Crystal, Space group, Method, Minimum H-H distance [angstrom], Minimum H-Ti distance [angstrom], Minimum Ti-Ti distance [angstrom]
ε-TiH2, I4/mmm, rev-vdW-DF2, 2.095, 1.909, 3.079